Relaxed structures from a DFT study of these cases:
- N on O's site near the interface of amorphous Al2O3 on amorphous InGaZnO4
- N on O's site with added H near the interface of amorphous Al2O3 on amorphous InGaZnO4

They can include metastable forms and reference structures, such as a clean host or a free molecule. Learned potentials proposed many of the starting structures, and made any amorphous part.

A periodic cell (Al52Ga20HIn20NO157Zn20, charge +5, net moment 1 μB), relaxed in r2SCAN:
271
Lattice="11 0 0 0 11 0 0 0 25.6374" pbc="T T T"
Ga 8.28 3.732 0.299
O 7.56 9.471 0.29
O 0.273 9.895 0.273
In 2.574 3.947 0.427
Zn 6.893 0.251 0.584
Zn 3.506 0.587 0.646
O 5.671 7.212 0.709
Ga 5.71 5.317 1.04
In 10.89 6.118 1.011
In 3.545 7.449 1.101
In 9.406 9.073 1.09
O 5.872 3.22 1.175
O 8.966 5.277 1.169
O 1.373 7.658 1.24
O 3.849 5.322 1.404
O 9.07 2.618 1.597
Zn 10.974 2.856 1.581
O 3.343 9.874 1.607
O 3.008 2.217 1.677
O 0.419 0.948 1.76
Zn 1.481 9.621 1.822
O 0.959 4.471 2.065
O 5.926 0.289 2.372
Ga 5.884 2.109 2.563
O 9.776 7.486 2.574
O 8.897 10.47 2.635
O 6.458 5.573 2.828
Zn 8.508 5.865 2.997
Ga 10.45 0.269 3.145
O 4.225 7.67 3.126
In 4.385 9.839 3.378
Ga 2.885 2.1 3.47
Zn 8.893 2.858 3.462
O 0.531 9.688 3.564
Ga 1.633 4.872 3.673
O 4.647 2.743 3.844
Zn 5.032 4.707 3.813
O 7.203 2.129 3.911
Ga 10.867 7.932 3.982
In 7.423 10.89 4.148
O 3.118 0.459 4.299
O 1.069 6.527 4.271
In 6.047 7.271 4.255
O 9.533 4.426 4.394
O 6.106 9.312 4.367
O 10.169 1.434 4.539
O 1.681 3.141 4.491
O 3.289 5.205 4.529
Zn 2.952 7.191 4.507
O 7.982 6.836 4.926
Zn 1.701 10.293 5.051
O 3.074 8.956 5.247
Ga 5.853 2.536 5.41
Zn 10.866 3.234 5.412
O 6.206 4.326 5.487
O 6.14 0.768 5.776
O 10.64 8.118 5.806
O 8.55 10.216 5.828
Zn 4.064 0.533 6.042
In 8.279 4.966 5.972
O 4.958 6.787 6.054
In 2.942 4.153 6.339
O 4.117 2.42 6.504
In 8.634 8.176 6.603
In 9.923 0.611 6.651
O 0.805 10.659 6.7
Zn 0.331 6.297 6.805
O 0.945 4.429 6.864
O 9.78 2.734 7.006
In 4.007 8.302 7.051
Zn 5.674 5.435 7.335
O 9.438 6.222 7.321
Ga 0.515 8.96 7.312
O 4.54 10.309 7.359
O 1.752 7.61 7.575
In 6.721 10.751 7.581
O 6.946 8.639 7.698
O 7.403 4.469 7.81
O 4.061 4.475 8.069
O 8.579 0.503 8.279
O 10.078 8.889 8.444
O 6.122 1.859 8.5
Ga 4.437 2.622 8.48
In 8.108 2.63 8.548
In 0.2 3.383 8.682
Zn 8.498 5.596 9.017
O 3.428 1.115 9.063
O 0.057 1.29 9.132
O 3.97 8.514 9.133
O 5.835 6.231 9.16
Ga 4.196 10.401 9.27
Zn 2.183 7.554 9.55
O 9.447 3.966 9.674
In 6.363 8.196 9.669
O 6.03 10.405 9.729
Zn 1.702 0.747 9.851
O 1.687 3.954 9.991
Ga 4.673 5.22 10.138
Ga 9.984 7.953 10.061
In 9.568 0.256 10.246
O 8.301 7.107 10.209
O 4.573 3.353 10.338
O 0.453 6.903 10.352
O 1.678 9.746 10.376
Zn 6.15 1.329 10.485
O 8.039 1.752 10.539
O 3.221 6.348 10.695
Ga 2.915 3.08 11.149
O 9.68 9.398 11.204
O 3.667 10.207 11.24
N 2.502 9.601 11.418
O 2.181 1.485 11.608
In 1.165 5.351 11.627
In 9.133 3.04 11.714
O 5.792 8.401 11.744
O 5.485 5.724 11.924
Ga 4.377 7.224 11.928
Zn 7.5 6.389 11.98
O 10.14 1.002 12.187
O 5.444 1.118 12.236
O 0.044 3.546 12.346
Zn 5.477 10.212 12.379
O 8.239 4.715 12.493
O 2.787 4.244 12.564
Ga 0.771 1.671 12.71
Ga 9.734 9.017 13.005
O 8.287 7.842 13.188
O 3.318 7.587 13.323
Ga 2.134 9.092 13.302
Zn 4.405 4.719 13.406
O 0.435 8.306 13.448
O 0.309 5.68 13.568
Ga 6.092 1.988 13.67
O 7.959 2.218 13.702
O 1.317 10.813 13.893
O 5.963 3.789 14.001
Al 7.769 4.165 14.096
H 0.388 10.55 14.051
Al 10.981 4.046 14.172
O 6.399 10.167 14.161
Ga 7.041 8.471 14.33
O 0.528 2.282 14.412
O 9.593 10.07 14.542
Al 0.477 6.991 14.676
In 9.377 1.192 14.895
O 9.362 3.868 14.973
O 7.421 5.709 15.024
O 3.086 9.332 14.966
O 4.119 5.755 15.195
Al 3.643 7.589 15.22
O 5.647 7.657 15.301
O 5.402 1.493 15.361
O 1.969 6.833 15.548
O 3.081 3.434 15.699
Al 2.015 10.495 15.717
Al 6.222 10.982 15.744
Al 5.783 5.778 15.827
O 10.115 7.323 15.759
O 0.747 4.328 15.867
Al 2.475 5.105 15.972
Al 1.374 2.577 16.059
O 8.001 8.398 16.13
Al 9.805 9.104 16.137
Al 8.541 6.538 16.171
O 7.887 0.333 16.276
O 2.267 1.096 16.254
O 0.476 9.761 16.312
Al 4.595 2.806 16.354
O 10.482 1.942 16.621
Al 9.65 3.567 16.781
O 5.691 4.204 16.758
O 5.477 9.817 16.821
Al 6.392 8.267 17.012
O 8.856 5.161 17.246
O 7.972 2.842 17.308
O 3.921 7.724 17.261
O 6.709 6.47 17.358
O 2.697 10.223 17.584
Al 7.186 4.367 17.69
Al 7.873 1.179 17.842
O 2.479 5.285 17.752
O 4.295 2.012 17.887
Al 4.135 9.367 17.87
O 1.531 2.671 18.009
Al 0.953 9.658 18.032
Al 2.63 1.159 18.116
Al 2.698 6.925 18.318
O 10.096 9.164 18.383
O 10.299 3.58 18.52
O 1.341 8.03 18.512
O 6.44 0.558 18.643
Al 10.862 1.841 18.634
Al 1.162 4.373 18.637
O 6.733 8.551 18.735
O 0.867 0.26 18.79
O 9.297 0.87 18.809
O 0.112 5.809 18.844
Al 9.447 5.117 19.208
Al 7.19 6.839 19.209
Al 10.687 7.494 19.227
O 8.935 6.913 19.279
O 7.416 4.834 19.369
Al 5.097 1.581 19.453
O 4.51 9.394 19.634
Al 9.436 10.321 19.629
O 3.329 0.949 19.834
Al 6.342 10.021 19.818
O 3.409 6.788 19.93
O 1.876 4.285 20.321
O 0.448 1.949 20.416
O 5.967 2.861 20.443
O 5.907 6.458 20.381
O 7.966 10.205 20.514
Al 0.949 0.228 20.692
Al 6.115 4.681 20.815
Al 4.79 7.818 20.76
O 2.073 9.809 20.841
O 5.537 0.415 20.878
O 9.733 4.797 20.928
Al 3.741 10.562 20.93
O 0.094 7.536 20.958
O 10.446 10.341 21.028
Al 2.92 5.525 21.066
Al 1.281 3.037 21.451
O 6.144 8.849 21.471
O 4.352 4.63 21.654
Al 6.582 1.711 21.806
Al 0.016 5.847 21.799
Al 1.648 8.21 21.759
O 3.569 8.224 22.044
Al 7.562 9.652 22.143
O 8.256 2.374 22.242
O 1.773 6.306 22.155
O 7.172 4.891 22.313
Al 8.866 4.225 22.379
O 0.95 0.5 22.512
O 2.66 2.492 22.503
O 0.36 3.973 22.595
O 3.836 10.966 22.746
Al 10.585 10.251 22.836
Al 4.122 3.398 22.906
O 6.969 0.137 23.021
O 9.037 9.105 22.983
O 5.595 2.434 23.122
O 9.766 5.975 23.098
Al 2.425 0.875 23.286
O 0.748 8.881 23.274
Al 6.569 5.787 23.718
O 5.006 6.458 23.703
Al 4.111 7.921 23.672
Al 5.316 10.847 23.722
Al 8.685 1.72 23.85
Al 9.247 7.496 23.754
O 9.981 0.527 24.198
O 9.297 3.551 24.227
O 7.563 7.192 24.229
Al 0.087 3.908 24.291
O 5.327 9.152 24.279
O 4.062 3.494 24.686
O 2.794 8.046 24.826
O 2.117 0.523 24.95
Al 5.709 2.656 25.002
Al 1.026 8.414 25.001
O 6.696 4.63 25.11
O 1.001 5.141 25.142
O 5.168 0.831 25.228
O 7.488 1.959 25.17
O 10.252 7.678 25.233
Al 6.522 8.238 25.225
O 0.585 2.57 25.337
Al 0.416 0.726 25.485

A periodic cell (Al52Ga20HIn20NO157Zn20, charge +5, net moment 1 μB), relaxed in r2SCAN:
271
Lattice="11 0 0 0 11 0 0 0 25.6374" pbc="T T T"
Ga 8.271 3.732 0.29
O 7.549 9.472 0.279
O 0.264 9.895 0.265
In 2.564 3.948 0.417
Zn 6.885 0.251 0.579
Zn 3.495 0.587 0.641
O 5.663 7.211 0.692
Ga 5.703 5.318 1.026
In 10.885 6.12 1.006
In 3.54 7.451 1.083
In 9.395 9.077 1.076
O 5.864 3.222 1.164
O 8.961 5.277 1.158
O 1.367 7.659 1.224
O 3.842 5.324 1.394
O 9.057 2.62 1.592
Zn 10.96 2.855 1.57
O 3.325 9.877 1.603
O 2.996 2.22 1.668
O 0.407 0.948 1.751
Zn 1.464 9.616 1.821
O 0.949 4.464 2.053
O 5.911 0.291 2.365
Ga 5.872 2.112 2.552
O 9.758 7.495 2.562
O 8.877 10.48 2.615
O 6.452 5.58 2.812
Zn 8.493 5.878 2.976
Ga 10.431 0.272 3.132
O 4.229 7.673 3.103
In 4.37 9.843 3.369
Ga 2.874 2.11 3.461
Zn 8.885 2.868 3.456
O 0.506 9.691 3.56
Ga 1.611 4.871 3.665
O 4.638 2.752 3.829
Zn 5.014 4.72 3.796
O 7.194 2.131 3.898
Ga 10.834 7.936 3.985
In 7.408 10.892 4.137
O 1.05 6.538 4.216
In 6.047 7.278 4.239
O 3.1 0.467 4.289
O 9.534 4.426 4.396
Zn 2.914 7.201 4.439
O 6.085 9.321 4.372
O 10.159 1.439 4.526
O 1.673 3.148 4.493
O 3.271 5.222 4.516
O 7.987 6.859 4.91
Zn 1.687 10.294 5.04
O 3.053 8.947 5.208
Ga 5.858 2.554 5.393
Zn 10.86 3.237 5.417
O 6.207 4.345 5.454
O 6.143 0.784 5.778
O 10.64 8.102 5.815
O 8.558 10.206 5.792
Zn 4.049 0.581 6.019
In 8.267 4.991 5.953
O 4.99 6.782 6.044
In 2.934 4.177 6.331
O 4.134 2.458 6.482
In 9.914 0.598 6.619
In 8.626 8.192 6.615
O 0.8 10.655 6.695
Zn 0.298 6.303 6.845
O 0.938 4.449 6.871
O 9.817 2.706 7.022
In 3.992 8.287 7
Zn 5.678 5.432 7.327
O 9.397 6.231 7.334
Ga 0.517 8.962 7.322
O 4.487 10.315 7.305
O 1.756 7.609 7.57
In 6.689 10.78 7.591
O 6.948 8.686 7.718
O 7.401 4.431 7.775
O 4.056 4.504 8.057
O 8.583 0.488 8.267
O 10.068 8.877 8.437
O 6.126 1.868 8.493
In 8.119 2.613 8.544
Ga 4.456 2.67 8.466
In 0.19 3.398 8.687
O 3.438 1.177 9.006
Zn 8.425 5.589 9.023
O 4.056 8.467 9.074
O 0.089 1.288 9.177
O 5.914 6.192 9.166
Ga 4.13 10.403 9.174
Zn 2.18 7.485 9.532
O 9.424 3.957 9.673
In 6.304 8.205 9.662
O 5.915 10.435 9.743
Zn 1.762 0.947 9.899
O 1.687 3.93 10.005
Ga 9.967 7.917 10.043
In 9.585 0.232 10.235
Ga 4.723 5.252 10.173
O 8.274 7.114 10.213
O 4.598 3.388 10.343
O 0.389 6.785 10.272
O 1.675 9.324 10.431
Zn 6.134 1.327 10.485
O 8.035 1.713 10.537
O 3.247 6.355 10.687
N 2.707 10.086 10.675
Ga 2.955 3.15 11.188
O 9.716 9.376 11.187
In 1.116 5.341 11.632
O 2.25 1.548 11.681
In 9.125 3.012 11.711
O 5.73 8.458 11.732
O 5.494 5.775 11.949
O 3.248 9.854 11.911
Zn 7.516 6.386 11.98
Ga 4.345 7.259 11.952
O 10.166 0.99 12.171
O 5.364 1.135 12.219
O 0.033 3.536 12.352
Zn 5.35 10.238 12.381
O 8.23 4.695 12.48
O 2.778 4.312 12.584
Ga 0.785 1.661 12.728
Ga 9.748 9.012 12.99
O 8.277 7.859 13.173
Ga 2.179 9.1 13.309
Zn 4.401 4.769 13.429
O 3.262 7.51 13.356
O 0.462 8.312 13.428
O 0.271 5.677 13.575
Ga 6.057 1.981 13.655
O 7.929 2.195 13.675
O 1.316 10.807 13.882
O 5.944 3.784 13.982
H 0.389 10.542 14.044
Al 7.748 4.151 14.082
O 6.357 10.181 14.144
Al 10.961 4.038 14.175
Ga 7.016 8.49 14.301
O 0.518 2.278 14.418
O 9.591 10.074 14.521
Al 0.48 6.997 14.663
In 9.356 1.198 14.892
O 9.339 3.831 14.962
O 7.414 5.698 15.011
O 3.085 9.314 14.988
O 4.11 5.747 15.228
Al 3.623 7.571 15.241
O 5.641 7.655 15.288
O 5.381 1.496 15.354
O 1.947 6.816 15.571
O 3.058 3.429 15.701
O 10.104 7.327 15.733
Al 2.009 10.484 15.722
Al 6.2 10.984 15.735
Al 5.782 5.78 15.831
O 0.715 4.315 15.881
Al 2.453 5.095 15.984
Al 1.357 2.565 16.064
O 7.994 8.405 16.11
Al 9.793 9.104 16.107
Al 8.532 6.538 16.152
O 7.869 0.329 16.264
O 2.257 1.087 16.253
O 0.463 9.755 16.309
Al 4.58 2.807 16.353
O 10.473 1.93 16.622
Al 9.653 3.564 16.774
O 5.69 4.198 16.752
O 5.464 9.815 16.814
Al 6.394 8.274 16.998
O 8.852 5.158 17.228
O 7.973 2.833 17.301
O 6.71 6.476 17.345
O 3.91 7.714 17.26
O 2.684 10.215 17.585
Al 7.187 4.355 17.68
Al 7.864 1.171 17.834
O 2.468 5.273 17.761
O 4.283 2.009 17.884
Al 4.125 9.358 17.864
O 1.519 2.663 18.01
Al 0.937 9.651 18.032
Al 2.619 1.151 18.115
Al 2.685 6.916 18.318
O 10.092 9.157 18.395
O 10.289 3.575 18.518
O 1.331 8.023 18.511
O 6.429 0.554 18.636
Al 10.849 1.834 18.632
Al 1.148 4.364 18.641
O 6.729 8.552 18.724
O 0.856 0.255 18.788
O 9.285 0.862 18.804
O 0.102 5.804 18.844
Al 9.437 5.113 19.205
Al 7.183 6.838 19.196
Al 10.677 7.49 19.226
O 8.925 6.908 19.274
Al 5.087 1.576 19.447
O 7.41 4.829 19.357
O 4.502 9.387 19.627
Al 9.427 10.316 19.629
O 3.321 0.942 19.831
Al 6.334 10.016 19.811
O 3.399 6.782 19.928
O 1.865 4.279 20.322
O 0.436 1.945 20.413
O 5.959 2.856 20.435
O 5.899 6.452 20.365
O 7.955 10.203 20.511
Al 0.938 0.225 20.689
Al 6.107 4.677 20.803
Al 4.782 7.812 20.752
O 2.061 9.805 20.835
O 5.529 0.41 20.872
O 9.724 4.793 20.924
Al 3.731 10.553 20.925
O 0.084 7.531 20.957
O 10.434 10.341 21.028
Al 2.911 5.52 21.062
Al 1.271 3.03 21.449
O 6.137 8.841 21.464
O 4.345 4.625 21.645
Al 6.574 1.706 21.798
Al 0.008 5.841 21.796
Al 1.638 8.206 21.754
O 3.561 8.227 22.034
Al 7.552 9.647 22.138
O 8.247 2.371 22.235
O 1.766 6.303 22.152
O 7.163 4.888 22.302
Al 8.855 4.221 22.373
O 0.942 0.499 22.508
O 2.652 2.489 22.499
O 0.351 3.971 22.591
O 3.827 10.963 22.741
Al 10.575 10.249 22.834
Al 4.115 3.394 22.897
O 6.962 0.135 23.015
O 9.028 9.103 22.979
O 5.586 2.427 23.114
O 9.758 5.97 23.095
Al 2.417 0.872 23.28
O 0.739 8.88 23.269
Al 6.561 5.787 23.706
O 4.997 6.459 23.688
Al 9.241 7.493 23.747
Al 4.105 7.923 23.659
Al 5.308 10.849 23.716
Al 8.674 1.716 23.843
O 9.97 0.525 24.193
O 9.287 3.548 24.219
O 7.555 7.191 24.216
Al 0.075 3.909 24.286
O 5.32 9.152 24.269
O 4.055 3.495 24.677
O 2.788 8.048 24.813
O 2.108 0.523 24.944
Al 5.7 2.654 24.993
Al 1.018 8.414 24.995
O 6.689 4.631 25.098
O 0.992 5.142 25.135
O 5.158 0.83 25.223
O 7.478 1.957 25.163
O 10.243 7.678 25.226
Al 6.515 8.238 25.212
O 0.575 2.569 25.328
Al 0.407 0.726 25.478

A periodic cell (Al52Ga20HIn20NO157Zn20, charge +5, net moment 1 μB), relaxed in r2SCAN:
271
Lattice="11 0 0 0 11 0 0 0 25.6374" pbc="T T T"
Ga 8.281 3.735 0.298
O 7.559 9.474 0.289
O 0.271 9.896 0.273
In 2.574 3.95 0.427
Zn 6.891 0.253 0.583
Zn 3.502 0.589 0.643
O 5.671 7.218 0.713
Ga 5.71 5.322 1.038
In 10.89 6.121 1.009
In 3.544 7.452 1.101
In 9.404 9.076 1.088
O 5.867 3.222 1.174
O 8.966 5.282 1.168
O 1.372 7.66 1.242
O 3.85 5.325 1.406
O 9.069 2.623 1.598
Zn 10.974 2.858 1.58
O 3.339 9.879 1.607
O 3.003 2.219 1.677
O 0.416 0.949 1.759
Zn 1.477 9.623 1.823
O 0.956 4.474 2.066
O 5.923 0.292 2.373
Ga 5.879 2.112 2.562
O 9.774 7.492 2.575
O 8.893 10.473 2.634
O 6.456 5.577 2.827
Zn 8.503 5.875 2.991
Ga 10.446 0.273 3.143
O 4.219 7.673 3.127
In 4.378 9.843 3.378
Ga 2.878 2.105 3.47
Zn 8.89 2.865 3.461
O 0.528 9.693 3.567
Ga 1.625 4.877 3.676
O 4.641 2.747 3.842
Zn 5.022 4.712 3.804
O 7.198 2.135 3.911
Ga 10.862 7.938 3.986
In 7.415 10.893 4.142
O 3.11 0.463 4.298
O 1.061 6.531 4.28
In 6.042 7.274 4.253
O 9.532 4.429 4.397
O 6.098 9.316 4.368
O 10.166 1.438 4.537
O 1.676 3.147 4.494
O 3.282 5.211 4.529
Zn 2.945 7.196 4.508
O 7.98 6.847 4.921
Zn 1.695 10.298 5.056
O 3.071 8.963 5.247
Ga 5.848 2.542 5.406
Zn 10.863 3.24 5.417
O 6.197 4.333 5.483
O 6.133 0.773 5.772
O 10.641 8.131 5.812
O 8.542 10.221 5.824
Zn 4.058 0.539 6.037
In 8.273 4.979 5.964
O 4.955 6.791 6.054
In 2.936 4.16 6.34
O 4.108 2.424 6.502
In 9.918 0.612 6.639
In 8.633 8.184 6.603
O 0.802 10.668 6.708
Zn 0.328 6.306 6.807
O 0.942 4.439 6.872
O 9.793 2.729 7.015
In 4.01 8.313 7.047
Zn 5.67 5.434 7.33
O 9.432 6.232 7.318
Ga 0.515 8.97 7.325
O 4.531 10.322 7.362
O 1.755 7.62 7.579
In 6.717 10.762 7.579
O 6.939 8.649 7.687
O 7.405 4.47 7.798
O 4.059 4.477 8.07
O 8.58 0.508 8.275
O 6.118 1.865 8.49
Ga 4.434 2.626 8.472
In 8.105 2.635 8.54
O 10.077 8.899 8.456
In 0.194 3.388 8.691
Zn 8.484 5.609 9.015
O 3.433 1.124 9.082
O 3.998 8.511 9.131
O 0.059 1.304 9.176
O 5.859 6.219 9.158
Ga 4.203 10.403 9.275
Zn 2.198 7.553 9.546
O 9.434 3.975 9.673
In 6.365 8.196 9.655
O 6.038 10.415 9.729
Zn 1.709 0.735 9.861
O 1.679 3.966 9.999
Ga 4.697 5.221 10.148
Ga 9.992 7.968 10.08
In 9.55 0.259 10.245
O 8.309 7.123 10.21
O 4.58 3.351 10.339
O 1.703 9.73 10.344
O 0.464 6.917 10.36
Zn 6.128 1.344 10.485
O 8.018 1.761 10.533
O 3.236 6.347 10.692
Ga 2.916 3.097 11.14
O 9.716 9.416 11.225
O 3.67 10.214 11.243
N 2.526 9.551 11.384
O 2.162 1.512 11.624
In 1.175 5.374 11.632
In 9.085 3.064 11.71
O 5.812 8.394 11.726
O 5.494 5.72 11.927
Ga 4.394 7.223 11.926
Zn 7.524 6.433 12
O 10.093 1.012 12.194
O 5.45 1.107 12.252
O 0.006 3.582 12.341
Zn 5.526 10.197 12.372
O 8.228 4.739 12.505
O 2.787 4.248 12.566
Ga 0.692 1.754 12.651
Ga 9.78 9.081 13.042
O 8.324 7.87 13.196
O 3.35 7.589 13.33
Ga 2.182 9.086 13.312
Zn 4.413 4.716 13.409
H 2.485 0.446 13.531
O 0.476 8.377 13.5
O 0.317 5.712 13.568
Ga 6.117 1.981 13.681
O 7.98 2.228 13.719
O 1.704 10.932 13.798
O 5.971 3.783 14.003
Al 7.773 4.173 14.109
Al 10.976 4.075 14.181
O 6.399 10.158 14.171
O 0.516 2.282 14.392
Ga 7.092 8.482 14.366
O 9.5 10.046 14.59
Al 0.5 7.019 14.686
In 9.421 1.151 14.878
O 9.367 3.907 14.984
O 7.428 5.713 15.037
O 3.101 9.286 15.025
O 4.133 5.745 15.198
Al 3.666 7.573 15.239
O 5.667 7.651 15.312
O 5.392 1.481 15.356
O 1.987 6.821 15.554
O 3.088 3.424 15.69
Al 2.036 10.492 15.708
Al 5.792 5.776 15.837
O 10.136 7.329 15.77
Al 6.226 10.978 15.753
O 0.765 4.329 15.854
Al 2.486 5.096 15.972
Al 1.367 2.576 16.052
Al 8.569 6.533 16.169
O 8.007 8.371 16.165
Al 9.812 9.108 16.166
O 7.881 0.353 16.279
O 2.264 1.096 16.253
O 0.49 9.783 16.282
Al 4.6 2.801 16.353
O 10.485 1.95 16.612
Al 9.633 3.562 16.785
O 5.694 4.195 16.757
O 5.487 9.811 16.831
Al 6.386 8.248 17.026
O 7.968 2.857 17.323
O 8.86 5.168 17.261
O 3.939 7.715 17.278
O 6.688 6.449 17.386
O 2.707 10.232 17.59
Al 7.179 4.386 17.702
Al 7.87 1.19 17.842
O 2.486 5.28 17.753
O 4.297 2.01 17.886
Al 4.139 9.366 17.872
O 1.532 2.671 18.006
Al 0.963 9.667 18.009
Al 2.633 1.161 18.114
Al 2.699 6.922 18.318
O 10.093 9.172 18.343
O 10.303 3.582 18.518
O 1.34 8.036 18.495
O 6.44 0.563 18.648
Al 10.865 1.844 18.631
Al 1.165 4.371 18.636
O 6.732 8.545 18.747
O 0.864 0.259 18.784
O 9.298 0.876 18.803
O 0.118 5.811 18.84
Al 9.451 5.121 19.207
Al 7.193 6.838 19.223
Al 10.693 7.495 19.217
O 8.941 6.921 19.282
O 7.421 4.838 19.385
Al 5.097 1.584 19.454
O 4.511 9.397 19.637
Al 9.438 10.323 19.614
O 3.328 0.955 19.837
Al 6.344 10.023 19.817
O 3.402 6.792 19.935
O 1.875 4.285 20.323
O 0.45 1.947 20.412
O 5.965 2.865 20.445
O 5.906 6.459 20.392
O 7.971 10.205 20.508
Al 0.952 0.226 20.684
Al 6.116 4.683 20.822
Al 4.79 7.822 20.762
O 2.078 9.81 20.84
O 5.538 0.419 20.881
O 9.738 4.801 20.926
O 0.104 7.539 20.948
Al 3.743 10.566 20.929
O 10.45 10.333 21.014
Al 2.919 5.526 21.069
Al 1.279 3.036 21.45
O 6.145 8.855 21.475
O 4.351 4.632 21.659
Al 6.582 1.715 21.806
Al 0.017 5.852 21.796
Al 1.653 8.211 21.757
O 3.57 8.222 22.047
Al 7.565 9.656 22.139
O 8.257 2.377 22.241
O 1.772 6.305 22.159
O 7.176 4.892 22.317
Al 8.871 4.227 22.377
O 0.948 0.498 22.505
O 2.657 2.492 22.505
O 0.354 3.969 22.595
O 3.835 10.967 22.746
Al 10.586 10.25 22.827
Al 4.12 3.396 22.907
O 6.973 0.141 23.021
O 9.039 9.107 22.979
O 5.594 2.434 23.123
O 9.768 5.981 23.095
Al 2.421 0.873 23.282
O 0.749 8.882 23.271
Al 6.572 5.79 23.72
O 5.008 6.461 23.713
Al 4.112 7.923 23.674
Al 5.317 10.85 23.72
Al 8.683 1.72 23.849
Al 9.248 7.499 23.753
O 9.98 0.528 24.194
O 9.297 3.554 24.228
O 7.565 7.196 24.23
Al 0.087 3.908 24.291
O 5.326 9.155 24.281
O 4.061 3.495 24.686
O 2.793 8.049 24.827
O 2.114 0.523 24.946
Al 5.707 2.656 25.002
Al 1.025 8.418 24.999
O 6.698 4.634 25.113
O 1.001 5.141 25.142
O 5.167 0.832 25.228
O 7.487 1.961 25.17
O 10.252 7.681 25.232
Al 6.521 8.24 25.225
O 0.584 2.57 25.338
Al 0.413 0.727 25.482
